HISS gives N at an O vacancy near the interface of amorphous Al$_2$O$_3$ with ZnO(11$\bar{2}$0) (0.5 Å into the a-Al$_2$O$_3$ from interface 1) (remark: one site in one model; shallow levels aren't counted; the defect moves or rebonds away from this site; includes a wider rearrangement of the stack; a more oxidized form may be more stable; a charge that is stable in HSE06 wasn't tried in r2SCAN) a stable charge with the Fermi level at the VBM of ZnO of 5 e and a stable charge with the Fermi level at the CBM of ZnO of -1 e.